First-principles data

Crystal & Case & Method & Remark & Result \\
\hline
clean (111) surface of platinum & one impact of a neutral 6.8 eV Xe atom, incident at 30° from the normal, on a line that passes 1.27 Å from Pt at the top and 1.59 Å from Pt at the top, slab at 0 K, depths below the host's highest atom, negative above it & r2SCAN molecular dynamics & one trajectory, not a mean & increase in potential energy at t = 120.9 fs 2.56 eV; increase in potential energy at t = 156.9 fs 2.74 eV; increase in potential energy at t = 192.9 fs 2.60 eV; increase in potential energy at t = 228.9 fs 2.57 eV; increase in potential energy at t = 300.9 fs 2.05 eV; increase in potential energy at t = 336.9 fs 1.42 eV \\
Si(100)(2×1) with H–Si–Si–H dimers after replacement of H by Cl to a coverage of 6.8 × 10¹⁴ atoms/cm² & recoil ejection of Cl from the surface, kick along the outward normal to the Cl atom, which has 1 Cl-Si bond to the surface and is outermost, 1.18 nm² cell at 0 K, one trajectory after a recoil of 5.111 eV & r2SCAN molecular dynamics & - & increase in potential energy at t = 10.13 fs 0.96 eV; increase in potential energy at t = 22.51 fs 2.16 eV; increase in potential energy at t = 38.02 fs 3.20 eV; increase in potential energy at t = 58.61 fs 4.00 eV; increase in potential energy at t = 82.46 fs 4.23 eV \\
bare W(100) & one impact of a neutral 15 eV He atom, incident along the normal, on a line that passes 1.18 Å from W at the top and 1.79 Å from W at the top, slab at 0 K, depths below the host's highest atom, negative above it & r2SCAN molecular dynamics & one trajectory, not a mean & increase in potential energy at t = 13.7 fs 6.56 eV; increase in potential energy at t = 17.1 fs 8.37 eV; increase in potential energy at t = 27.6 fs 5.29 eV; increase in potential energy at t = 36.9 fs 3.72 eV; increase in potential energy at t = 42.3 fs 0.80 eV; increase in potential energy at t = 49.9 fs 0.62 eV \\